formula, symmetry, case, theory, remark, formation enthalpy [eV]
hexagonal Al6Ba5, P-6m2, "neutral native barium interstitial (Ba_i), 33-atom cell, Al-rich", DFT-r2SCAN, -, 2.32
tetragonal As3Cu4GeSr2, P-4m2, "neutral germanium on the arsenic site (Ge_As) (5-fold site), 30-atom cell, from the pure elements", MACE-MPA-0 (machine-learned potential), -, 0.68
tetragonal AlFePd6, P4/mmm, "neutral aluminum on the iron site (Al_Fe), 32-atom cell, from the pure elements", DFT-r2SCAN, -, -1.83
tetragonal In2Mg9Sn, P4/mmm, "neutral magnesium-site vacancy (V_Mg) (site 4 of 4), 24-atom cell, from the pure elements", DFT-PBEsol, -, 0.82
monoclinic AlCa2NbO6, P21/c, "neutral niobium-site vacancy (V_Nb), 40-atom cell, from the pure elements", DFT-HSE06, doubtful: it includes the strain energy of another functional's geometry, 18.02
monoclinic MgS5SeZn5, Cm, "neutral zinc-site vacancy (V_Zn) (site 1 of 5), 36-atom cell, from the pure elements", DFT-HSE06, doubtful: it includes the strain energy of another functional's geometry, 4.75
TaW3S7Se, Pm, "neutral Se-on-W antisite (next to 5 S and 1 Se), 24-atom cell, from the pure elements", rVV10, -, 5.38
tetragonal Cu8O7, I-4m2, "neutral copper-site vacancy (V_Cu) (3-fold site), 30-atom cell, Cu-rich", DFT-r2SCAN, -, 1.28
CaClO, -, "neutral chlorine-site vacancy (V_Cl) in a sheet, 24-atom cell, from the pure elements", DFT (LDA), doubtful: it includes the strain energy of another functional's geometry, 2.92
orthorhombic PdPtRhSn, Pmmm, "neutral platinum on the tin site (Pt_Sn), 32-atom cell, from the pure elements", DFT-PBEsol, -, 2.19
tetragonal Cu4Ga3La2Sn, P-4m2, "neutral tin on the gallium site (Sn_Ga) (4-fold site), 30-atom cell, from the pure elements", r²SCAN+SOC, doubtful: it includes the strain energy of another functional's geometry, 0.15
SnGe4Si9, R3m, "neutral Si-on-Ge antisite (next to 1 Si and 3 Sn), 42-atom cell, from the pure elements", r²SCAN+SOC, doubtful: it includes the strain energy of another functional's geometry, 0.03
tetragonal InNi6Sn, P4/mmm, "neutral nickel-site vacancy (V_Ni) (next to 8 Ni and 4 Sn), 32-atom cell, from the pure elements", DFT-r2SCAN, doubtful: it includes the strain energy of another functional's geometry, 0.95
triclinic Ga6InSb7, P1, "neutral gallium-site vacancy (V_Ga) (site 1 of 6), 28-atom cell, from the pure elements", MACE-MPA-0 (machine-learned potential), -, 1.35
rhombohedral InMg2N, R-3m, "neutral magnesium-site vacancy (V_Mg), 28-atom cell, from the pure elements", DFT-HSE06, doubtful: it includes the strain energy of another functional's geometry, 3.10
Cu7GaAl4, P-1, "neutral Cu vacancy (next to 5 Al, 6 Cu and 1 Ga), 24-atom cell, from the pure elements", DFT-r2SCAN, -, 0.89